Simulation summary

1. GePTe3 (R-3, no. 148): rVV10 enthalpy of formation 0.10 eV atom⁻¹
2. BiInO3 (R3c): BEEF-vdW enthalpy of formation -1.43 eV atom⁻¹
3. Ag3GaP2O8 (C2/m): DFT (PBEsol) enthalpy of formation -1.52 eV atom⁻¹
4. Cd3SSe2 (Cc, no. 9): optB88-vdW enthalpy of formation -0.68 eV atom⁻¹
5. Pt2AgGa (P4/mmm): DFT (PBEsol) enthalpy of formation -0.40 eV atom⁻¹
6. MgPb2HgTe4 (P2/m, no. 10): r2SCAN meta-GGA enthalpy of formation -0.48 eV atom⁻¹
7. Cs4TlI3Cl2 (P1, no. 1): PET-OMat-S (machine-learned potential) enthalpy of formation -1.65 eV atom⁻¹
8. TiAuGa (F-43m, no. 216): r2SCAN-L enthalpy of formation -0.36 eV atom⁻¹
9. Ga3PAs2 (Imm2, no. 44): r2SCAN meta-GGA enthalpy of formation -0.47 eV atom⁻¹
10. ordered Sn0.2Ge0.8 (R3m, no. 160): HSE06 hybrid DFT enthalpy of formation 0.05 eV atom⁻¹
11. SrRuO4F (C2/m, no. 12): DFT (PBEsol) enthalpy of formation -1.73 eV atom⁻¹
12. Cs2CdCl2Br2 (I4/mmm): DFT-LDA enthalpy of formation -1.79 eV atom⁻¹
13. V2Ir3Ga (P4/mmm, no. 123): DFT-LDA (remark: doubtful: it includes the strain energy of another functional's geometry) enthalpy of formation -0.48 eV atom⁻¹
14. PbSi3Ge4 (R3m, no. 160): r2SCAN meta-GGA enthalpy of formation 0.15 eV atom⁻¹
15. MgPb2Sn3Te6 (C2/m, no. 12): BEEF-vdW (remark: doubtful: it includes the strain energy of another functional's geometry) enthalpy of formation -0.40 eV atom⁻¹
16. ZrGeO4 (zirconium germanate) (I-4m2, no. 119): SevenNet-l3i5 (machine-learned potential) enthalpy of formation -2.35 eV atom⁻¹
17. AgMg2AlSe4 (I-42m, no. 121): DFT (PBEsol) enthalpy of formation -0.90 eV atom⁻¹
18. PbSnS2 (P63mc): rVV10 (remark: doubtful: it relaxed to a cell whose proportions differ from the given one's by over 8%) enthalpy of formation -0.49 eV atom⁻¹
19. La2AlInO6 (P21/c): r2SCAN meta-GGA enthalpy of formation -3.17 eV atom⁻¹
20. ScRu2P2 (I4/mmm): r2SCAN meta-GGA enthalpy of formation -1.05 eV atom⁻¹
21. Sr3Zn (P4/mmm, no. 123): r2SCAN meta-GGA enthalpy of formation -0.08 eV atom⁻¹
22. Zn2PSe4 (I-42m, no. 121): MS1 (remark: doubtful: it includes the strain energy of another functional's geometry) enthalpy of formation -0.23 eV atom⁻¹
23. HfPd6Zn (P4/mmm, no. 123): DFT (PBEsol) enthalpy of formation -0.63 eV atom⁻¹
24. Ge7Si3 (R3m): HSE06 hybrid DFT enthalpy of formation 0.02 eV atom⁻¹